{"compound": "N on O's site in amorphous InGaZnO4", "system": "at an O site originally bonded to Ga at 1.85 Å, Ga at 1.86 Å, Zn at 2.11 Å", "method": "HSE", "remark": "a learned potential made the glass; not checked against measurements, and a related check on crystals missed; one site in one model", "O-vacancy filling reaction energy vs. ½N2 (q_empty = 0, q_filled = -1, E_F at CBM, favorable below zero) [eV]": 0.30, "O-vacancy filling reaction energy vs. ½N2 (q_empty = +2, q_filled = -1, E_F at CBM, favorable below zero) [eV]": 0.15}
{"compound": "a-InGaZnO (In:Ga:Zn = 3:1:1) with one O atom replaced by N", "system": "4-fold O site, pre-defect In–O distances 2.12/2.24/2.34/2.37 Å", "method": "r²SCAN", "remark": "a learned potential made the glass; not checked against measurements, and a related check on crystals missed; one site in one model", "O-vacancy filling reaction energy vs. ½N2 (q_empty = 0, q_filled = -1, E_F at CBM, favorable below zero) [eV]": 0.85, "O-vacancy filling reaction energy vs. ½N2 (q_empty = +2, q_filled = -1, E_F at CBM, favorable below zero) [eV]": 2.10}
{"compound": "one F atom replacing one O atom in amorphous In-Ga oxide (In:Ga atomic ratio 1:5)", "system": "O site, first coordination shell in the undefected structure: 3 Ga at 1.87, 1.91, 1.92 Å", "method": "HSE", "remark": "a learned potential made the glass; not checked against measurements; one site in one model; includes a lasting rearrangement of the glass", "O-vacancy filling reaction energy vs. ½F2 (q_empty = 0, q_filled = +1, E_F at CBM, favorable below zero) [eV]": -4.31, "O-vacancy filling reaction energy vs. ½F2 (q_empty = +2, q_filled = +1, E_F at CBM, favorable below zero) [eV]": -4.01}
{"compound": "a-InGaZnO (In:Ga:Zn = 2:1:3) with one O atom replaced by N", "system": "per-site values, averaged", "method": "HISS", "remark": "a learned potential made the glass; not checked against measurements, and a related check on crystals missed; the sites that gave a value needn't be typical", "O-vacancy filling reaction energy vs. ½N2 (q_empty = 0, q_filled = -1, E_F at CBM, favorable below zero) [eV]": 0.21, "O-vacancy filling reaction energy vs. ½N2 (q_empty = +2, q_filled = -1, E_F at CBM, favorable below zero) [eV]": -0.12}
{"compound": "Cl on O's site in amorphous Ga-Zn oxide (Ga:Zn = 1:2)", "system": "at an O site originally bonded to Ga at 1.83 Å, Ga at 1.85 Å, Zn at 1.99 Å", "method": "HISS", "remark": "a learned potential made the glass; not checked against measurements; one site in one model; includes a lasting rearrangement of the glass", "O-vacancy filling reaction energy vs. ½Cl2 (q_empty = 0, q_filled = +1, E_F at CBM, favorable below zero) [eV]": -1.55, "O-vacancy filling reaction energy vs. ½Cl2 (q_empty = +2, q_filled = +1, E_F at CBM, favorable below zero) [eV]": -3.87}
{"compound": "a-InGaZnO (In:Ga:Zn = 4:1:1) with one O atom replaced by N", "system": "O site with d(O–Zn) = 2.02 Å and d(O–In) = 2.16, 2.16, 2.39 Å in the defect-free cell", "method": "r²SCAN", "remark": "a learned potential made the glass; not checked against measurements, and a related check on crystals missed; one site in one model", "O-vacancy filling reaction energy vs. ½N2 (q_empty = 0, q_filled = -1, E_F at CBM, favorable below zero) [eV]": 0.71, "O-vacancy filling reaction energy vs. ½N2 (q_empty = +2, q_filled = -1, E_F at CBM, favorable below zero) [eV]": 1.40}
{"compound": "a-InGaZnO (In:Ga:Zn = 1:3:6) with one O atom replaced by F", "system": "where the host O had one 1.82 Å bond to Ga and two bonds to Zn of 1.87 and 1.94 Å", "method": "HISS", "remark": "a learned potential made the glass; not checked against measurements; one site in one model", "O-vacancy filling reaction energy vs. ½F2 (q_empty = 0, q_filled = +1, E_F at CBM, favorable below zero) [eV]": -3.49, "O-vacancy filling reaction energy vs. ½F2 (q_empty = +2, q_filled = +1, E_F at CBM, favorable below zero) [eV]": -5.42}
{"compound": "one Cl atom replacing one O atom in amorphous Ga-Zn oxide (Ga:Zn atomic ratio 2:1)", "system": "O site, first coordination shell in the undefected structure: 3 Ga at 1.86, 1.92, 2.02 Å", "method": "r²SCAN", "remark": "a learned potential made the glass; not checked against measurements; one site in one model", "O-vacancy filling reaction energy vs. ½Cl2 (q_empty = 0, q_filled = +1, E_F at CBM, favorable below zero) [eV]": -2.25, "O-vacancy filling reaction energy vs. ½Cl2 (q_empty = +2, q_filled = +1, E_F at CBM, favorable below zero) [eV]": -2.07}
{"compound": "one N atom replacing one O atom in amorphous In-Ga oxide (In:Ga atomic ratio 2:1)", "system": "4-fold O site, pre-defect In–O distances 2.14/2.16/2.20/2.38 Å", "method": "DD-PBE0", "remark": "a learned potential made the glass; not checked against measurements, and a related check on crystals missed; one site in one model", "O-vacancy filling reaction energy vs. ½N2 (q_empty = 0, q_filled = -1, E_F at CBM, favorable below zero) [eV]": 0.24, "O-vacancy filling reaction energy vs. ½N2 (q_empty = +2, q_filled = -1, E_F at CBM, favorable below zero) [eV]": -0.69}
{"compound": "a-InGaZnO (In:Ga:Zn = 5:1:6) with one O atom replaced by F", "system": "at the oxygen site bound to zinc at 2.02 and 2.03 Å and to indium at 2.17 and 2.19 Å prior to defect formation", "method": "HSE06 (relaxed in HSE06)", "remark": "a learned potential made the glass; not checked against measurements; one site in one model", "O-vacancy filling reaction energy vs. ½F2 (q_empty = 0, q_filled = +1, E_F at CBM, favorable below zero) [eV]": -4.52, "O-vacancy filling reaction energy vs. ½F2 (q_empty = +2, q_filled = +1, E_F at CBM, favorable below zero) [eV]": -4.14}
{"compound": "one N atom replacing one O atom in amorphous Ga-Zn oxide (Ga:Zn atomic ratio 1:5)", "system": "where the host O had one 1.80 Å bond to Ga and two bonds to Zn of 1.89 and 1.98 Å", "method": "r²SCAN", "remark": "a learned potential made the glass; not checked against measurements, and a related check on crystals missed; one site in one model", "O-vacancy filling reaction energy vs. ½N2 (q_empty = 0, q_filled = -1, E_F at CBM, favorable below zero) [eV]": 0.75, "O-vacancy filling reaction energy vs. ½N2 (q_empty = +2, q_filled = -1, E_F at CBM, favorable below zero) [eV]": 0.37}
{"compound": "one Cl atom replacing one O atom in amorphous Ga-Zn oxide (Ga:Zn atomic ratio 5:1)", "system": "O site, first coordination shell in the undefected structure: 3 Ga at 1.84, 1.92, 1.96 Å", "method": "DD-PBE0", "remark": "a learned potential made the glass; not checked against measurements; one site in one model", "O-vacancy filling reaction energy vs. ½Cl2 (q_empty = 0, q_filled = +1, E_F at CBM, favorable below zero) [eV]": -0.94, "O-vacancy filling reaction energy vs. ½Cl2 (q_empty = +2, q_filled = +1, E_F at CBM, favorable below zero) [eV]": -2.29}